First-principles data

## Cr3W(PO4)6 in P1
r²SCAN+U and HSE06 results
static dielectric constant: 15.0

## Sc2O2S in P-3m1
r2SCAN meta-GGA results
static dielectric constant: 17.9

## Sr2ScWO6 in R-3
r²SCAN+U and HSE06 results
static dielectric constant: 27.4

## LaRhSbO6 in P312
PBEsol+U results
static dielectric constant: 16.3

## AlRuF6 in R-3
r²SCAN and HSE06 results
static dielectric constant: 5.0

## Cu4P3Se4 in P-1
r2SCAN meta-GGA results
static dielectric constant: 12.5

## lisitsynite (KSi2BO6)
r2SCAN meta-GGA results
static dielectric constant: 5.7

## defect chalcopyrite CdIn2Te4 in I-4
r²SCAN and r²SCAN+rVV10 results
static dielectric constant: 11.5